crystal & symmetry & system & theory & remark & change in formation energy at +2% biaxial strain in the (001) plane in the most favourable orientation (charge -1, Fermi level at the valence band top) [meV] \\
\hline
diamond-cubic Ge & Fd-3m & S on Ge's site next to interstitial F, in its lowest form at each charge & DFT-HSE06 & it may have changed its form; a charge isn't stable at this strain & -440 \\